First-principles data

Compound, Symmetry, System, Functional, Remark, Result
BaNi₂P₂O₈, R3̄, -, r2SCAN+U, without LO-TO splitting, highest Γ-point phonon frequency 1165 cm-1
cesium iodate, R3m, holes, r2SCAN with spin–orbit coupling, -, "Seebeck coefficient (1e+18 cm⁻³ doping, 300 K) 522 μV K⁻¹; Seebeck coefficient (1e+19 cm⁻³ doping, 300 K) 326 μV K⁻¹; Seebeck coefficient (1e+20 cm⁻³ doping, 300 K) 145 μV K⁻¹; Seebeck coefficient (1e+21 cm⁻³ doping, 300 K) 44 μV K⁻¹"